First-principles data

V2Se5 (vanadium selenide) (Pmmn, No. 59); r2SCAN+D3(BJ); lowest photon energy hν with α ≥ 10 μm⁻¹: 0.749 eV; spectral reflectance at 589 nm: 38.94 %; real part of the complex refractive index at 589 nm: 3.457; extinction coefficient at 589 nm: 1.667; real part of the complex refractive index at 193 nm: 0.997; extinction coefficient at 193 nm: 0.983
GdGaO3 (Pm-3m), on the lattice of LaGaO3; r2SCAN; lowest photon energy hν with α ≥ 10 μm⁻¹: 4.490 eV; spectral reflectance at 589 nm: 15.18 %; real part of the complex refractive index at 589 nm: 2.276; extinction coefficient at 589 nm: 0.000; real part of the complex refractive index at 193 nm: 2.421; extinction coefficient at 193 nm: 1.155